| compound | symmetry | case | method | result |
|---|---|---|---|---|
| alpha-silicon nitride | P31c | -3.6% biaxial strain in the (0001) plane, other dimensions held | GFN1-xTB (tight binding) | strain energy per atom 42.20 meV per atom; mean biaxial stress (tension positive) -17.41 GPa |
| Ca$_2$BiNbO$_6$ | P4/mmm | - | SevenNet-l3i5 (machine-learned potential) | frequency of the lowest Γ-point optical mode (negative values denote imaginary frequencies) -248.0 cm^-1 |